Relaxed structures from a DFT study of the gas-phase protolysis Ta(NH2)3I2 + NH3 → Ta(NH2)4I + HI

They can include metastable forms and fragments. Learned potentials proposed many of the starting structures.

A free molecule (8 H, 1 I, 4 N and 1 Ta atoms, singlet), relaxed in ωB97X-D3(BJ):
14
pbc="F F F"
Ta 0.112 -0.185 -0.113
I 1.62 -1.746 -1.866
N 1.885 0.599 0.35
H 2.749 0.381 -0.123
H 1.989 1.377 0.985
N -1.024 0.116 -1.723
H -1.814 0.744 -1.724
H -0.798 -0.206 -2.652
N -0.808 1.302 0.829
H -1.373 1.159 1.654
H -0.794 2.281 0.577
N -0.497 -1.618 1.076
H 0.047 -1.99 1.844
H -1.293 -2.213 0.888

The reactants' complex (9 H, 2 I, 4 N and 1 Ta atoms, singlet), relaxed in ωB97X-D3(BJ):
16
pbc="F F F"
Ta 0.071 -0.435 0.004
I -0.402 -1.426 2.569
I 2.775 -0.998 0.405
N 0.306 0.919 -1.422
H 0.373 1.924 -1.362
H 0.429 0.621 -2.38
N 0.012 -2.035 -1.124
H 0.816 -2.608 -1.343
H -0.844 -2.447 -1.472
N -1.877 -0.079 0.09
H -2.351 0.486 -0.601
H -2.511 -0.419 0.799
N 0.718 1.431 1.296
H 1.482 1.942 0.864
H 1.055 1.061 2.18
H -0.052 2.062 1.496
